PET-MAD-S 1.6+D3(BJ) (machine-learned potential) predicts that the (110) surface of Cu2HfS3 in No. 12 (film 3.6 angstroms in thickness) has a surface energy γ of 0.7 J m⁻².

SevenNet-l3i5 (machine-learned potential) predicts that NbCrGaC in No. 186 has an enthalpy of formation of -0.3 eV per atom.

DFT-HSE06 gives the (100) surface of Ba2Mn3As2O2 in No. 139 (film 5.9 angstroms in thickness) (remark: not the ground state) an electronic DOS in a window of about ±0.2 eV centered on the Fermi energy of 0.114 states/eV per atom, a spin polarization near E_F of 77.53 % and a highest spin moment of any atom of 4.097 Bohr magnetons.

HISS+SOC gives SnZrBr6 in No. 12 a computed smallest valence-to-conduction band gap at the same k-point of 2.973 eV.